formula; symmetry; case; experimental value; theory; remark; CBM effective mass [m₀]
AuCuRb2Cl2Br4; I4/mmm; -; -; HLE17; -; 0.61
ordered In0.5Ga0.25Al0.25P; R3m; -; -; LAK; -; 0.18
CO2; P42/mnm; at 1.5 GPa; -; r2SCAN meta-GGA; -; 0.69
Cd3Mg3S4Se2; P3m1; -; -; PBEsol+D3; -; 0.17
ZrHf2Sr2O8; C2/m; -; -; r2SCAN meta-GGA; -; 1.19
C20H10N2; P-1; -; -; TASK; -; 3.43
RhBaO6I; P312; pressure: 10 GPa; -; DFT-LDA; -; 1.11
ordered Sc0.5Al0.5N; Pca2_1; -; -; DFT-LDA; -; 0.77
BAl3P2As2; Cmm2; -; -; r2SCAN meta-GGA; -; 0.23
CoI3; C2/m; +1.6% [010] uniaxial strain; -; DFT-LDA; doubtful; 0.96
Sn3Hf2Se10; P-3m1; -; -; rev-vdW-DF2; -; 0.38
SiCl2F3I; Cmce; -; -; r²SCAN+D3(BJ); -; 1.75
Cd3Sn2Se3TeS; Cm; -; -; DFT (PBEsol); -; 0.41
C8H7IO2Ru; P-1; -; -; AK13; doubtful; 4.26
InSe; C2/m; -1.5% (100) biaxial strain, out-of-plane dimension fixed; unstrained InSe (phase not stated): electron mass 0.143 m_e; rVV10; doubtful: it relaxed to a cell whose proportions differ from the given one's by over 8%; 0.21
TlHBr2; I4/mcm; +3% [110]/[001] shear strain; -; HSE06 hybrid DFT; -; 0.32
HfS3; P2_1/m; +1.5% [100] uniaxial strain; -; GLLB-SC; -; 0.62
ferroelectric orthorhombic HfO2; -; -2.25% [001] uniaxial strain; -; DFT (PBEsol); -; 1.68
SrSnZr2O6; R3; -; -; LDA+U; -; 1.93
Lu2Si2O7; C2/m; at 1.5 GPa; -; r²SCAN+D3(BJ)-ATM; -; 0.48
Mg2Al2MnS6; C2/m; -; -; SCAN; -; 0.60
C10H6S2; P-1; -; -; r²SCAN+D3(BJ)+SOC; -; 1.67
In4GaB2N7; Imm2; -; -; DFT (PBEsol); doubtful: the gap is so narrow that the bands may be inverted; 0.11
ZnPbMgSe3; P6_3mc; pressure: 6 GPa; -; HSE06 hybrid DFT; -; 0.53